First-principles data

At the transition-state theory on RPBE//r2SCAN+rVV10 level, the reaction NMe2* + H* → HNMe2 (ligand's removal by adsorbed hydrogen; following HNMe2 → NMe2* + H*) on pristine Ir(111) surface (1.02 nm² cell) (remark: not checked against measurements; the products lie above the transition state) shows a log₁₀ of the first-order rate constant for barrier crossing at 100 °C, in s⁻¹ of 7.3, a log₁₀ of the first-order rate constant for barrier crossing at 200 °C, in s⁻¹ of 8.6, a log₁₀ of the first-order rate constant for barrier crossing at 300 °C, in s⁻¹ of 9.4 and a log₁₀ of the first-order rate constant for barrier crossing at 400 °C, in s⁻¹ of 10.0.
At the rev-vdW-DF2 level, the reaction CH3CH2CH3* → CH3CHCH3* + H* on Ni/Si-terminated NiSi(111) (remark: this method missed its lab check) shows an Ea from the adsorbed reactant of 1.11 eV and a transition-state level on the energy profile, with the gas-phase reactant as zero of 0.77 eV.